the V_As + 2H defect close to the interface of Al2O3 on In0.5Ga0.5As(001) with cation termination (2.0 Å from interface 1 into the In0.5Ga0.5As, whose upper (001) face is cation-terminated and abuts Al2O3) was studied in r2SCAN meta-GGA (remark: one site in one model; one charge is only metastable; includes a wider rearrangement of the stack; the same calculation in HSE06 missed its lab check), where its defect transition level (+1/0) above EV of In0.5Ga0.5As equals 0.52 eV, its defect transition level (+1/-1) above EV of In0.5Ga0.5As equals 0.39 eV and its defect transition level (0/-1) above EV of In0.5Ga0.5As equals 0.26 eV.
Within r2SCAN meta-GGA, Ga vacancy near the pseudomorphic In0.5Ga0.5As/InP(001) interface (8.1 Å into the In0.5Ga0.5As from interface 1, site bonded to 4 As) (remark: one site in one model; a metastable level in HSE06; a broken-symmetry spin state; the same calculation in HSE06 missed its lab check) is found to have a defect transition level (-1/-2) above EV of In0.5Ga0.5As of 0.05 eV.